Calculated properties

According to rev-vdW-DF2, a bilayer of GaSe-type Ga2SeTe (Se-Ga-Ga-Te from the bottom) in AbbA AbbA stacking (sites lettered from the bottom, anions in capitals) (remark: not checked against measurements; sensitive to the choice of valence shells) has a stacking energy relative to AbbA BccB of 80.99 meV per unit cell and a vdW gap d_vdW (atomic plane to atomic plane) of 4.027 Å.
At the optB86b-vdW level, a bilayer of GaSe-type In2SSe (Se-In-In-S from the bottom) on GaSe-type In2SSe (S-In-In-Se from the bottom) in AbbA AbbA stacking (sites lettered from the bottom, anions in capitals) (remark: not checked against measurements; sensitive to the choice of valence shells) shows a stacking energy relative to AbbA BccB of 84.85 meV per unit cell and a vdW gap d_vdW (atomic plane to atomic plane) of 3.745 Å.
According to LDA, parallel bilayer GaSe at the midpoint of the sliding path from AbbA BccB to AbbA CaaC (at -4% biaxial strain, sites lettered from the bottom, anions in capitals) (remark: not checked against measurements) has a stacking energy relative to AbbA BccB of 10.94 meV per unit cell and a vdW gap d_vdW (atomic plane to atomic plane) of 3.315 Å.
According to LDA, a bilayer of GaSe-type GaInS2 (S-Ga-In-S from the bottom) in AbbA CaaC stacking (sites lettered from the bottom, anions in capitals) (remark: not checked against measurements) has a stacking energy relative to AbbA BccB of 4.49 meV per unit cell, a vdW gap d_vdW (atomic plane to atomic plane) of 2.918 Å, a ΔV (top vacuum − bottom vacuum) of -726.3 mV, an interlayer shear phonon frequency with the layers treated as rigid of 15.7 cm^-1 and an interlayer breathing mode frequency in the rigid-layer approximation of 28.3 cm^-1.